First-principles data

With DFT (PBE), we obtain for the (110) surface plane of orthorhombic titanium tin sulfide TiSnS4 (space group Imma, No. 74) (d_slab = 10.2 Å) an E_vac − E_VBM of 6.3 eV. Calculations on a two-dimensional structure of 2H-S2Sn (number of layers: 4) with PBE+D3(BJ) yield an E_vac − E_VBM of 6.6 eV. Experimentally, S2Sn (P-3m1) has an ionisation energy of 6.44 eV (single crystal, 300 K, slight surface contamination, possible band bending, XPS). With PBEsol+D3(BJ), we obtain for the (001) surface of high-temperature clinoenstatite (MgSiO3) (space group C2/c) (9.9 Å film) an E_vac − E_VBM of 6.2 eV. With DFT (PBE), we obtain for the (110) surface plane of cubic tin germanide SnGe (space group F-43m, No. 216) (hydrogen-terminated film, 6.6 Å thick) an E_vac − E_VBM of 4.7 eV. With DFT (PBE), we obtain for the (010) surface of SiGe (space group Pmm2) (5.9 Å film, hydrogen-capped) an E_vac − E_VBM of 4.8 eV. With PBE+D3(BJ), we obtain for a two-dimensional structure of trigonal P2Pd3S8 (space group P-3m1, No. 164) (number of layers: 2) an E_vac − E_VBM of 6.3 eV. With PBEsol+D3(BJ), we obtain for a (001)-cut slab of magnesium zinc oxide MgZnO2 (parent-cubic {100} orientation, thickness of about 9 Å, with replacement of the outermost zinc by tin) an E_vac − E_VBM of 4.6 eV. Calculations on Br substituting for S (site 4 of 5) in a sheet of W2MoS5Se (1 in 15) with WC (remark: doubtful) yield an E_vac − E_VBM of 4.6 eV.